First-principles data

amorphous H12Si108 (a-Si:H, 10 at.% H), reaction Si-Si + H2 → Si-H + H-Si of one molecule with one Si-Si bond, one Si–Si bond (2.37 Å) chosen for a low-lying TS, with 4 Si around the attacked atom and 4 Si around the leaving atom, whose other bonds lie at 84°, 121° and 131° to it by rev-vdW-DF2 on r²SCAN+rVV10 geometries (remark: not checked against measurements; a learned potential made the glass; some cells of the glass have a lower form) => insertion energy of the intact molecule from the gas phase to a site beside the bond in the empty glass 0.25 eV
W(110) (clean surface), reaction Mo(MeCp)(CO)2(NO) → Mo(MeCp)(CO)(NO)* + CO* (Mo(MeCp)(CO)2(NO) = dicarbonyl(methylcyclopentadienyl)(nitrosyl)molybdenum) at a full inhibitor layer of (dimethylamino)trimethylsilane (bound by SiMe3(NMe2) → SiC5H14N* + ½ H2; 2.0 per nm²), 1.48 nm² surface unit cell, gas-phase pressure of 10 Pa by transition-state theory on r²SCAN+rVV10 (remark: not checked against measurements; from a constrained structure, not a true saddle; the inhibitors move aside, over an unknown barrier; the top may be a constrained point on the way into the layer; with estimated vibrations) => Arrhenius activation energy at 250 °C, relative to the adsorbed state 0.53 eV, base-10 logarithm of the Arrhenius A factor for reaction from the adsorbed precursor state in s⁻¹ at 250 °C 12.1, base-10 logarithm of the unimolecular rate constant from the adsorbed state in s⁻¹ at 250 °C 6.9, log10 of the reaction probability at 250 °C -6.4
Cu lattice-matched in-plane to an Pd(111) substrate by DFT-PBEsol (remark: the same calculation in r2SCAN+rVV10 missed its lab check on wetting) => film growth energy per atom for ML 1 with unstrained bulk metal as the reference (negative sign = wetting) -0.02 eV, formation energy per atom of monolayer 2 relative to the unstrained bulk metal 0.05 eV, formation energy per atom of monolayer 3 relative to the unstrained bulk metal 0.12 eV, difference in surface energy between the 1 ML-covered and clean substrate, film atoms referenced to the bulk metal -0.04 J/m², first-layer binding energy per atom with respect to isolated gas-phase atoms (positive if bound) 4.09 eV, energy per atom for the first ML to go subsurface, under the outermost substrate layer -0.23 eV
Co(0001), with a full layer of H in fcc hollows, HfCl4 adsorbed, 0.84 nm² cell by transition-state theory on rev-vdW-DF2//r²SCAN+rVV10 (remark: not checked against measurements; another reaction may be faster) => log10 of the molecular desorption rate constant in s⁻¹ at 150 °C 12.6
the gas-phase dissociation SeH(OiPr) → Se(OiPr) + H by B2GP-PLYP-D3(BJ)//ωB97X-D3(BJ) (remark: not checked against measurements) => bond cleavage energy at 0 K 2.81 eV
removal of one bromine atom from an isolated RhBr(CO)3 molecule to leave Rh(CO)3 by r²SCAN-D4//ωB97X-D3(BJ) (remark: not checked against measurements) => bond cleavage energy at 0 K 3.22 eV
H-terminated Si(111) (one H per surface Si atom), ordered monolayer of the alkyne C6H10 (Si-H* + R-C≡CH → Si-CH=CHR*, R = butyl), 3.91 molecules per square nanometre, with 2 in the computational cell by BEEF-vdW on rev-vdW-DF2 geometries (remark: not checked against measurements) => monolayer formation energy per molecule from the uncoated substrate and the vapor (negative values favorable) -2.14 eV
the Σ3 (110)/(114)[1-10] asymmetric tilt grain boundary in CsCl-type RhAl by DFT-r2SCAN => minimum Al-Al distance 2.75 angstrom, minimum Al-Rh internuclear distance 2.43 angstrom, minimum Rh-Rh distance 2.86 angstrom
amorphous InGaZnO4, O atom (bonded to 2 In and 1 Ga; 3.38 Å from the defect) at an O vacancy (charge 0; the missing O was bonded to 1 In and 3 Zn; nearest metals Zn at 1.7 Å, Zn at 1.9 Å, In at 2.0 Å, Zn at 2.5 Å and Ga at 3.5 Å) by DFT-r2SCAN (remark: not checked against measurements; a learned potential made the glass; it may ionize in a larger cell; with the core hole its sign may differ) => ΔE_B(O 1s, initial state) with respect to the pristine-film O average -0.24 eV, initial-state oxygen 1s core-electron binding energy minus that of the same atom without the defect -0.09 eV
adsorbed SiCl4 on Si-terminated tetragonal MoSi2(112) by rev-vdW-DF2 (remark: this method missed its lab check) => E_ads (negative if bound) -0.41 eV, formation energy referenced to gas-phase HCl, SiH4 and H2 -3.56 eV
gas-phase reaction GaH2(SMe) → GaH + MeSH by transition-state theory on CCSD(T)//PBE0-D3(BJ) (remark: not checked against measurements) => log10(k∞/s⁻¹) at 200 °C -11.3, log10(k∞/s⁻¹) at 300 °C -7.0, log10(k∞/s⁻¹) at 400 °C -3.9
CH3CH(CH3)CH3(a) → CH3CH(CH2)CH3(a) + H(a) on the Al-terminated (001) face of θ-CuAl2 by RPBE//rev-vdW-DF2 (remark: not checked against measurements) => energy of reaction with all species adsorbed separately 0.44 eV
Cl substituting for Co at the Σ3 (112)[1-10] symmetric tilt grain boundary in fluorite CoSi2, solute coverage 2.89 atoms/nm² by r²SCAN + Landauer transport (remark: this method missed its lab check on pure metals' clean boundaries; the solute changed the boundary's structure; may not be converged) => solute-induced increase in specific grain boundary resistance 0.68 fΩ m², resistance–area product (RA) 2.39 fΩ m², mean electron reflectance 66.0 %, conductance per area from the Landauer formula 0.2762 ×10¹⁵ S/m²
α-Al2O3 [R-3c, No. 167], complex formed by a substitutional Ga impurity at the Al site and an O vacancy (Ga_Al–V_O), charge 0, atom: Al with 5 O at 1.85 to 1.96 Å, 1.9 Å from the defect by r²SCAN ΔSCF (remark: such values missed their lab check, which had only other elements) => Al 2p binding energy shift with respect to the pristine bulk -0.14 eV, initial-state Al 2p binding-energy shift with respect to the pristine crystal 0.27 eV, core-hole screening component of the aluminum 2p XPS chemical shift vs. the defect-free crystal -0.41 eV
the gas-phase reaction MoOCl4 + SiF(OSiH3)3 → Mo(OSi(OSiH3)3)Cl4F, second reactant: a molecular model of a fluoride; surface modeled: silica by transition-state theory with Eckart tunneling on r²SCAN-D4//ωB97X-D3(BJ) (remark: not checked against measurements) => log10 rate constant (cm3 molecule-1 s-1, 100 °C, high-P limit) -32.0, log10 rate constant (cm3 molecule-1 s-1, 200 °C, high-P limit) -28.7, log10 rate constant (cm3 molecule-1 s-1, 300 °C, high-P limit) -26.6, log10 rate constant (cm3 molecule-1 s-1, 400 °C, high-P limit) -25.0
amorphous MoO3 with 4.1 OH/nm² (model of the native oxide on Mo), reaction O-[C3H9Si]* + Hf(NMe2)4 → O-Hf(NMe2)3* + [C3H9Si]NMe2 (Hf(NMe2)4 = tetrakis(dimethylamido)hafnium) at a full inhibitor layer of (dimethylamino)trimethylsilane (bound by SiMe3(NMe2) + H* → SiC3H9* + C2H7N; 2.7 per nm²), less one molecule per cell,, 1.46 nm² surface unit cell by optB88-vdW//r²SCAN+rVV10 (remark: not checked against measurements; a structure isn't fully relaxed; may be too low, as electrons probably enter the slab's coarsely sampled conduction band; one patch of a glass that a learned potential made) => E(separated products) − E(separated reactants) -0.39 eV
a-In–Ga–Zn–O with cation ratio In:Ga:Zn = 1:4:1, Ga atom (bonded to 4 O; 3.74 Å from the defect) at an O vacancy holding one H (charge -1; as H on metal; the missing O was bonded to 1 In and 2 Ga; nearest metals Ga at 1.4 Å, In at 1.9 Å, Ga at 2.1 Å, In at 3.4 Å and Ga at 3.5 Å) by HSE06 on r²SCAN geometries (remark: such values missed their lab check; a learned potential made the glass; metals trap two of the electrons, and in HSE06 such forms are almost never as stable as charge +1) => ⁷¹Ga C_Q -16.6 MHz
a-In–Ga–Zn–O with cation ratio In:Ga:Zn = 2:1:1, In atom (bonded to 4 O at 2.05 to 2.12 Å), defect-free, melt-quenched sample 5 by DFT-r2SCAN (remark: such values missed their lab check, which had only other elements; a learned potential made the glass) => C_Q (e²qQ/h) of ¹¹⁵In -317 MHz, asymmetry η_Q of the quadrupole coupling tensor 0.82
clean InP(110), surface P atom (bonded to H and 3 In; 0.4 Å below the adsorbate-free surface's top heavy atom) beside reacted HBr (split into Br (on In) and H (on P)), areal coverage of 0.68 per square nanometer by r²SCAN+rVV10 (remark: other products may be lower) => d_P-H 1.42 angstrom, minimum P–In bond length 2.56 angstrom, longest P–In bond length 2.61 angstrom
H atom elimination from HNiPr2 upon gas-phase electron capture to leave the (CH3)2CHNHC(CH3)2⁻ anion, parent molecule: diisopropylamine by B2GP-PLYP-D3(BJ)//ωB97X-D3(BJ) (remark: not checked against measurements) => thermodynamic threshold energy at 0 K 3.89 eV
(42-61) boundary between twin-related grains of WC in the WC crystal structure by RPBE (remark: not checked against measurements; a lower structure may exist) => grain boundary formation energy 3.764 J/m²
bare wurtzite ZnO(10-10) surface, surface Zn atom (bonded to 3 O, and to Cl of the adsorbate; level with the adsorbate-free surface's top heavy atom; one of 4 alike) beside the adsorbed product of the step HfCl4 → HfCl3* + Cl*, areal coverage of 0.75 per square nanometer by PBEsol ΔSCF on r²SCAN+rVV10 geometries (remark: its lab check passed, but had no case like this; the product may have lower forms) => ΔE_B(Zn 2p3/2) relative to the substrate line 0.40 eV
amorphous Si3N4 with 4.3 NH2 and 4.3 NH per nm², reaction [C4H10O3Si]H* + MoO2Cl2 → [C4H10O3Si]MoO2Cl* + HCl at a full inhibitor layer of butyltrihydroxysilane (bound by Si(nBu)(OH)3 + NH2* → SiC4H11O3* + NH3; 3.4 per nm²), 1.16 nm² cell, gas at 10 Pa by transition-state theory on rev-vdW-DF2//r²SCAN+rVV10 (remark: not checked against measurements; an unconfirmed saddle; its edge-sharing tetrahedra may be unusually reactive; one patch of a glass that a learned potential made; the slab has a lower form; with estimated vibrations) => Arrhenius activation energy at 400 °C, relative to the adsorbed state 0.60 eV, base-10 logarithm of the unimolecular rate constant from the adsorbed state in s⁻¹ at 400 °C 8.7, log10 of the reaction probability at 400 °C -6.9
Σ9 (114)[1-10] symmetric tilt grain boundary in bcc Ta by DFT-r2SCAN (remark: this method missed its lab check; may include another fault beside the boundary; may depend on the cell's size) => GBE 1.257 J/m², interface excess volume per area 0.20 angstrom
an isolated pair of neutral Sc atoms, lowest electronic state found, relative to the separate atoms by scalar-relativistic ωB97M-V (remark: not checked against measurements) => pair interaction energy at an interatomic distance of 0.5 Å 906.7 eV, pair interaction energy at an interatomic distance of 0.6 Å 536.5 eV, pair interaction energy at an interatomic distance of 0.7 Å 318.5 eV, pair interaction energy at an interatomic distance of 0.8 Å 189.4 eV, pair interaction energy at an interatomic distance of 0.9 Å 119.5 eV, pair interaction energy at an interatomic distance of 1 Å 79.53 eV
the gas-phase dissociation GeMeCl2 → GeMeCl + Cl by PBE0-D3(BJ)//ωB97X-D3(BJ) (remark: not checked against measurements) => bond cleavage energy at 0 K 2.72 eV
CCC adsorbed on CsCl-type RuSi(110) with Ru/Si termination by rev-vdW-DF2 => net Bader charge of the adsorbate -1.88 e, work-function difference between the surface with and without the adsorbate, one adsorbate per 0.97 nm² 0.05 eV, top harmonic vibrational frequency of the adsorbed species 1463 cm-1
gas-phase dissociation InMe3(OH2)⁻ (in loosely held pieces) → InMe3⁻ + H2O by ωB97M-V//ωB97X-D3(BJ) (remark: not checked against measurements) => dissociation energy at 0 K 0.34 eV
the reaction cyclo[C(C(C)(CH3))CHCHC(CO)CHCH]* → cyclo[C(C(C)(CH3))CHCHC(C)CHCH]* + O* on Ru(10-11) by optB88-vdW//rev-vdW-DF2 (remark: not checked against measurements) => energy of reaction with all species adsorbed separately -0.36 eV
bare Cu(111), C atom (bonded to 3 H and C) of intact adsorbed Si(nPr)(OMe)3, coverage 0.67 per nm² by r²SCAN on r²SCAN+rVV10 geometries => atoms-in-molecules (AIM) charge on C in the ground state 0.11 e
a 2-atom Mo cluster on monolayer WS2, lowest form found, unreacted with the surface by DFT-PBEsol (remark: the same calculation in r2SCAN+rVV10 missed its lab check) => −E_form per atom of the adsorbed cluster, relative to isolated adatoms (positive = stable) 1.45 eV, detachment energy of one atom to an isolated adatom 2.90 eV, energy per atom relative to the bulk metal 4.16 eV, E_b = (E_slab + n E_atom − E_cluster/slab)/n 2.96 eV
H atom elimination from OsH4 upon gas-phase electron capture to leave the OsH3⁻ anion by PBE0-D3(BJ)//ωB97X-D3(BJ) (remark: not checked against measurements; a ground state's spin is unsure) => thermodynamic threshold energy at 0 K 1.82 eV